DFT results

- Yb4Rh7Sb6 (space group Im-3m), Co substituting for Rh (6-fold site), 1 in 14: r2SCAN (remark: doubtful) density of states within about 0.4 eV of the Fermi level 1.806 states/eV per atom, spin polarisation near the Fermi level -50.16 %, net spin moment of the cell 4.079 μB
- orthorhombic ZnGaSnSb$_3$ (space group Imm2): AM05 density of states within about 0.4 eV of the Fermi level 0.106 states/eV per atom
- monoclinic Ti$_4$NbAl$_5$ (space group Cm): HSE06 density of states within about 0.4 eV of the Fermi level 0.519 states/eV per atom
- monoclinic ordered W$_{0.5}$Mo$_{1.5}$C (space group P2): r2SCAN density of states within about 0.4 eV of the Fermi level 0.524 states/eV per atom
- monoclinic Ti$_3$NbC$_2$N$_2$ (space group Pm), neutral Ti vacancy defect (site 2 of 4), calculated in a cell of 32 atoms: r2SCAN+SOC density of states within about 0.4 eV of the Fermi level 0.287 states/eV per atom
- tetragonal diplatinum silicide, substitutional Ga on the Pt site, doped with 6.25% gallium: HSE06 density of states within about 0.4 eV of the Fermi level 0.267 states/eV per atom
- orthorhombic Y$_2$AgNi$_3$Ge$_4$ (space group C222): vdW-DF-C09 density of states within about 0.4 eV of the Fermi level 0.480 states/eV per atom
- Sr3In7Ga4 (space group P-1): PBEsol density of states within about 0.4 eV of the Fermi level 0.353 states/eV per atom
- tetragonal Sr$_4$ZnIn (space group P4/mmm): r2SCAN-L density of states within about 0.4 eV of the Fermi level 0.814 states/eV per atom
- monoclinic TiMo$_3$Al$_{12}$ (space group Cm): r2SCAN (remark: doubtful: the average over energy may be far from the value at the Fermi level itself, and can even change the other way) density of states within about 0.4 eV of the Fermi level 0.361 states/eV per atom
- Co7Pd4Ni3 (space group P3m1): r2SCAN density of states within about 0.4 eV of the Fermi level 0.897 states/eV per atom, spin polarisation near the Fermi level -62.64 %, shear modulus (Hill average) 71.38 GPa, Young's modulus (Hill average) 191.6 GPa, elastic constant C11 334.6 GPa, elastic constant C12 158.5 GPa
- orthorhombic Hf$_3$Se (space group Cmcm): HSE06 density of states within about 0.4 eV of the Fermi level 0.463 states/eV per atom
- cubic Rb$_2$LaOsO$_6$ (space group Fm$\bar{3}$m), substitutional Ba on the La site, site fraction 1/4: PBEsol density of states within about 0.4 eV of the Fermi level 0.389 states/eV per atom
- Y8As4PSe3 (space group R-3m), neutral Se vacancy, 32-atom cell: r2SCAN+rVV10 density of states within about 0.4 eV of the Fermi level 0.302 states/eV per atom
- triclinic V$_2$Pt$_3$Se$_5$Te$_5$ (space group P1), neutral Te self-interstitial, calculated in a cell of 30 atoms: rVV10 density of states within about 0.4 eV of the Fermi level 0.474 states/eV per atom, spin polarisation near the Fermi level 24.58 %, net spin moment of the cell 4.183 μB, largest spin moment on one atom 1.102 μB
- hexagonal YPd$_2$Sn (space group P6$_3$/mmc): HSE06 density of states within about 0.4 eV of the Fermi level 0.380 states/eV per atom
- cubic Ti$_2$MoAu (space group Fm$\bar{3}$m), neutral Au-on-Ti antisite, calculated in a cell of 32 atoms: HSE06 density of states within about 0.4 eV of the Fermi level 0.595 states/eV per atom
- orthorhombic ordered Mg$_{1.75}$Cd$_{0.25}$Rh (space group Imma), dopants far apart: rMS-RPBEl density of states within about 0.4 eV of the Fermi level 0.402 states/eV per atom
- hexagonal Ca$_5$Mg (space group P$\bar{6}$m2), substitutional Ag on the Mg site, site fraction 1/4: HSE03 density of states within about 0.4 eV of the Fermi level 0.942 states/eV per atom
- tetragonal In$_5$N$_2$P$_2$Sb (space group I$\bar{4}$m2), neutral In vacancy defect (next to 4 P), calculated in a cell of 30 atoms: r2SCAN density of states within about 0.4 eV of the Fermi level 0.256 states/eV per atom
- tetragonal Mg$_2$AuIn (space group P4/mmm): HISS density of states within about 0.4 eV of the Fermi level 0.295 states/eV per atom
- hexagonal Mg$_2$RhSn (space group P6$_3$/mmc), substitutional Ni on the Rh site, site fraction 1/8: r2SCAN+rVV10 density of states within about 0.4 eV of the Fermi level 0.324 states/eV per atom
- tetragonal LaPd$_2$Al$_4$Si (space group P4/nmm), substitutional Ga on the Si site, site fraction 1/4: HSE06 density of states within about 0.4 eV of the Fermi level 0.307 states/eV per atom
- CaY2Cu (space group P4/mmm), neutral Y interstitial, 32-atom cell: r2SCAN density of states within about 0.4 eV of the Fermi level 1.074 states/eV per atom
- hexagonal Pt$_3$In$_2$ (space group P6$_3$/mmc), substitutional Fe on the In site (site 3 of 3), site fraction 1/16: PBEsol density of states within about 0.4 eV of the Fermi level 0.286 states/eV per atom, spin polarisation near the Fermi level -17.16 %, net spin moment of the cell 4.226 μB, largest spin moment on one atom 3.419 μB
- MnCu3Te4 (space group P-43m): r2SCAN density of states within about 0.4 eV of the Fermi level 0.590 states/eV per atom, spin polarisation near the Fermi level 15.13 %, largest spin moment on one atom 3.874 μB
- rhombohedral La$_2$FePdO$_6$ (space group R$\bar{3}$), substitutional Ni on the Pd site, site fraction 1/4: PBEsol (remark: not the ground state) density of states within about 0.4 eV of the Fermi level 0.351 states/eV per atom, spin polarisation near the Fermi level -46.91 %, net spin moment of the cell 14.75 μB, largest spin moment on one atom 3.035 μB
- orthorhombic InAlBSb$_3$ (space group Imm2): LAK density of states within about 0.4 eV of the Fermi level 0.054 states/eV per atom
- tetragonal TaMo$_3$ (space group P4/nmm), substitutional Ti on the Ta site, site fraction 1/8: BEEF-vdW density of states within about 0.4 eV of the Fermi level 0.496 states/eV per atom
- tetragonal Sr$_2$CoPdN (space group P4/mmm): r2SCAN+rVV10+SOC density of states within about 0.4 eV of the Fermi level 0.427 states/eV per atom
- rhombohedral BaHfAs$_2$ (space group R$\bar{3}$m), neutral As vacancy defect, calculated in a cell of 28 atoms: r2SCAN+SOC density of states within about 0.4 eV of the Fermi level 0.325 states/eV per atom
- triclinic Ba$_5$As$_2$ (space group P$\bar{1}$), neutral As vacancy defect, calculated in a cell of 28 atoms: r2SCAN density of states within about 0.4 eV of the Fermi level 0.930 states/eV per atom